Simulation summary

Calculations on wurtzite AlN alloyed with Er at 8.33% of the cation sites (relaxed lattice parameters and positions (zero stress), one Al44Er4N48 SQS, no configurational averaging) with r²SCAN (remark: the same calculation in r2SCAN+rVV10 missed its lab check) yield an in-plane optical dielectric constant (perpendicular to c) of 4.43 and an ε_∞ parallel to c of 4.61. Calculations on wurtzite AlN alloyed with Gd at 8.33% of the cation sites ((0001) film, biaxial strain ε = -1%, one quasi-random cation arrangement in an Al44Gd4N48 cell) with PBEsol (remark: the same calculation in r2SCAN+rVV10 missed its lab check) yield an in-plane optical dielectric constant (perpendicular to c) of 4.91 and an ε_∞ parallel to c of 5.11. With PBEsol, we obtain for calcium- and zirconium-codoped wurtzite AlN, with 16.7% and 16.7% of cation sites occupied, respectively ((0001) film, biaxial strain ε = +2%, one quasi-random cation arrangement in an Al32Ca8Zr8N48 cell) (remark: the same calculation in r2SCAN+rVV10 missed its lab check) an in-plane optical dielectric constant (perpendicular to c) of 5.64 and an ε_∞ parallel to c of 5.87. Calculations on zinc- and zirconium-codoped wurtzite AlN, with 16.7% and 16.7% of cation sites occupied, respectively ((0001) film, biaxial strain ε = -2%, one quasi-random cation arrangement in an Al32Zn8Zr8N48 cell) with LDA (remark: the same calculation in r2SCAN+rVV10 missed its lab check) yield an in-plane optical dielectric constant (perpendicular to c) of 5.70 and an ε_∞ parallel to c of 5.92. With PBEsol, we obtain for calcium- and hafnium-codoped wurtzite Al0.75Sc0.25N, with 2.08% and 2.08% of cation sites occupied, respectively (relaxed lattice parameters and positions (zero stress), one Al34Sc12HfCaN48 SQS, no configurational averaging) (remark: the same calculation in r2SCAN+rVV10 missed its lab check) an in-plane optical dielectric constant (perpendicular to c) of 5.30 and an ε_∞ parallel to c of 5.57. Calculations on wurtzite ZnO with Mg on 50% of the cation sites ((0001) film at +1% biaxial strain, one quasi-random Zn24Mg24O48 cell) with PBEsol (remark: the same calculation in r2SCAN+rVV10 missed its lab check) yield an in-plane optical dielectric constant (perpendicular to c) of 3.77 and an ε_∞ parallel to c of 3.86. With PBEsol, we obtain for wurtzite GaN with Zn on 8.33% of the cation sites and Si on 8.33% of the cation sites (stress-free, one quasi-random Ga40Zn4Si4N48 cell) (remark: the same calculation in r2SCAN+rVV10 missed its lab check) an in-plane optical dielectric constant (perpendicular to c) of 5.83 and an ε_∞ parallel to c of 6.05. Calculations on indium- and lanthanum-codoped wurtzite AlN, with 12.5% and 12.5% of cation sites occupied, respectively (relaxed lattice parameters and positions (zero stress), one Al36In6La6N48 SQS, no configurational averaging) with HSE06 (remark: the same calculation in r2SCAN+rVV10 missed its lab check) yield an in-plane optical dielectric constant (perpendicular to c) of 4.98 and an ε_∞ parallel to c of 5.12.